| crystal | symmetry | case | method | remark | result |
|---|---|---|---|---|---|
| tungsten | Pm-3n | vacancy-trapped carbon, the lowest of the inequivalent W sites, C next to 6 W | r2SCAN meta-GGA | not checked against measurements | binding energy Eb between the vacancy and the C interstitial (zero-point vibrations omitted, positive if binding is favourable) 1.81 eV; ZPE-corrected binding energy of interstitial carbon to the vacancy (positive for attraction) 1.85 eV |
| TiB2 | P6/mmm | C trapped at a vacancy of B, C next to 3 B | r2SCAN meta-GGA | not checked against measurements | binding energy Eb between the vacancy and the C interstitial (zero-point vibrations omitted, positive if binding is favourable) 7.94 eV; ZPE-corrected binding energy of interstitial carbon to the vacancy (positive for attraction) 7.99 eV |
| trimolybdenum silicide | Pm-3n | bound C–vacancy pair, with the vacancy on the Mo site,, C next to 1 Si and 5 Mo | RPBE on rescaled r2SCAN geometries | not checked against measurements | binding energy Eb between the vacancy and the C interstitial (zero-point vibrations omitted, positive if binding is favourable) 2.11 eV; C–vacancy binding energy (relative to interstitial C, positive for attraction, with r2SCAN ZPE correction) 2.15 eV |